Simulation summary

Formula; Case; Method; Remark; Acceptor level (−/0) above Ev [eV]; Acceptor level (−/0) below Ec [eV]
4H-silicon carbide; Si-on-C antisite next to interstitial F, at the h site of C, total magnetic moment 1 μ_B for q = 0 and 0 μ_B for q = -1; DD-r²SCAN; one charge is never the lowest (negative U); 1.33; 2.18